Computed values

alpha-SnO (P4/nmm), complex of an In-on-Sn substitution and a N-on-O substitution, q = 0, point group Cs | HSE06 at r2SCAN's lattice | mean distance from N to 3 Sn neighbours (for the defect's N): 2.157 Å